Computed values

compound	symmetry	functional	inversion energy by r2SCAN (negative if inverted) [eV]
Se3Si2Te4Zr2	P-1	r²SCAN with spin-orbit coupling	0.04
B2F8Hg3S2	I-4	r²SCAN with spin-orbit coupling	0.90